With DFT-PBEsol, we obtain for Ta3In (P4/mmm) a bulk modulus B0 of 170 GPa.
With EAM (force field), we obtain for Ti3MoAlCo (Amm2) a bulk modulus B0 of 115 GPa.